Simulation summary

Crystal; Symmetry; System; Method; Remark; Result
SrCdNBr; No. 166; -; WC; doubtful: it includes the strain energy of another functional's geometry; enthalpy of formation -0.78 eV/atom
body-centered cubic Mo; -; uniaxial [001] strain of +1.5%; GGA-PBEsol; -; "in-plane ρλ product 5.900 10⁻¹⁶ Ω m²; ρλ product along [001] 6.033 10⁻¹⁶ Ω m²; energy relative to the unstrained structure 4.778 meV atom⁻¹; uniaxial stress (tension positive) 6.221 GPa"
HfSc2Ru3; P4/mmm; -; HSE06; doubtful: it includes the strain energy of another functional's geometry; enthalpy of formation -0.84 eV/atom
Ba2LaTaO6; No. 12; -3% equibiaxial strain in (001); GGA-PBEsol; without LO-TO splitting; highest Γ-point phonon frequency 787 cm^-1
YZrAu2Ge2; P3m1; -; r²SCAN; doubtful: it relaxed to a cell whose proportions differ from the given one's by over 8%; near-Fermi-level density of states (DOS, window half-width ≈ 0.2 eV) 0.520 states/eV per atom
ordered Ba0.875Sr0.125O; No. 187; -; GGA-PBEsol; -; me* 0.56 m₀
ordered CdI1.5Cl1.5; No. 5; -; HSE06; -; calculated bandgap energy 3.33 eV
GeNb3C3Sn; Amm2; -; PET-MAD-S 1.6 (machine-learned potential); -; enthalpy of formation 0.37 eV/atom
Y2VAu3; No. 166; -; HSE06; -; V/N 21.0 Å³/atom
InPS4; No. 82; uniaxial [001] strain of +1.5%; r²SCAN; -; "energy relative to the unstrained structure 0.273 meV atom⁻¹; uniaxial stress (tension positive) 0.230 GPa"
BaYZn2Ge2; No. 164; lattice fixed to that of BaCaZn2Ge2; r²SCAN; -; calculated bandgap energy 0.00 eV
AgCu2SbTe4; No. 121; at 4 GPa; r²SCAN; -; change in cell volume -6.572 %
Mo2Rh; No. 139; -; r²SCAN; -; "near-Fermi-level density of states (DOS, window half-width ≈ 0.2 eV) 0.448 states/eV per atom; average electron speed at the Fermi level 6.680 10⁵ m/s; free-carrier plasma energy averaged over all directions 6.487 eV; ωp (basal plane) 6.759 eV; Drude ħω_p (c-axis component) 5.907 eV; bulk resistivity × MFP, directional mean 9.476 10⁻¹⁶ Ω m²"
AlBAs2; No. 115; uniaxial [001] strain of +0.8%; MS2; -; V/N 18.1 Å³/atom
Fe2Ta2Te5Se; Pm; -; rVV10; -; bulk modulus K 34 GPa
Ba4Mg2AgAuSn4; No. 44; -; HSE06; -; calculated bandgap energy 0.00 eV
Mo2CrS2Se4; No. 156; -3% biaxial strain in (0001), no Poisson relaxation; r2SCAN+rVV10; "not the ground state; doubtful"; "energy relative to the unstrained structure 26.93 meV atom⁻¹; average of the two in-plane principal stresses (tension taken as positive) -7.822 GPa"
Ta8SiC3; No. 164; -; r²SCAN; -; V/N 14.8 Å³/atom
AgHgInSe3; No. 8; -; GGA-PBEsol; -; "Hill shear modulus 14.06 GPa; VRH-averaged elastic modulus E 38.75 GPa; Poisson's ratio (Voigt–Reuss–Hill average) 0.378; polycrystalline longitudinal sound velocity 3.300 km/s; transverse acoustic velocity vT in polycrystalline form 1.464 km/s; Debye temperature ΘD from the average sound velocity 162.3 K"
Rb2Cu2HfS4; No. 21; +3% uniaxial deformation along [001], cell otherwise fixed; r2SCAN+SOC; -; "energy relative to the unstrained structure 4.931 meV atom⁻¹; uniaxial stress (tension positive) 2.105 GPa"
CaAl2C2; No. 164; -3.6% equibiaxial strain in (0001); LDA; -; calculated bandgap energy 0.67 eV
K2NaBi; No. 216; -; PBE0-1/3; -; calculated minimum vertical band gap 1.585 eV
HgCN2; No. 14; uniaxial [001] strain of +1.2%; rVV10; without LO-TO splitting; highest Γ-point phonon frequency 2024 cm^-1
ordered W0.5Mo1.5Nb; No. 123; -; PET-OMAD-S (machine-learned potential); -; enthalpy of formation -0.09 eV/atom
B4N2AsP; No. 6; -; GGA-PBEsol; without LO-TO splitting; highest Γ-point phonon frequency 1012 cm^-1
TiHfS3Se; P3m1; -; MGGAC; -; calculated bandgap energy 0.49 eV
Rh4NiRuAl6; No. 139; -; r²SCAN; -; lowest ω_opt(Γ) (< 0 if imaginary) 122.6 cm^-1
La2CdCu; P4/mmm; on the lattice of La2AgCu; r²SCAN; -; lowest ω_opt(Γ) (< 0 if imaginary) 76.15 cm^-1
PtPd5; No. 65; -; r²SCAN; -; lowest ω_opt(Γ) (< 0 if imaginary) 113.9 cm^-1
MgCd2PbSSe3; Pm; on the lattice of MgCd2HgSSe3; r²SCAN; -; lowest ω_opt(Γ) (< 0 if imaginary) 14.90 cm^-1
CdPbGe2P4; No. 82; -; PET-OMAD-S (machine-learned potential); -; V/N 23.6 Å³/atom
Ba2Sn3PbO6; No. 1; -; LAK; -; calculated bandgap energy 1.55 eV